Computed values

Compound & Case & Method & Remark & Increase in s-electron count within the atomic sphere relative to the same atom without the defect \\
\hline
amorphous InGaZnO₄ & Ga atom (with a share of the trapped electrons; neighbours O at 1.92, 1.94 and 1.94 Å; nearest metal Zn at 2.48 Å; 3.1 Å from the defect) at interstitial H (charge -1; as a hydroxyl; nearest metals Ga at 2.4 Å, Ga at 2.5 Å, Zn at 2.8 Å, Ga at 2.9 Å and Ga at 3.1 Å) & r²SCAN & a learned potential made the glass; metals trap two of the electrons, and in HSE06 such forms are almost never as stable as charge +1 & 0.11 \\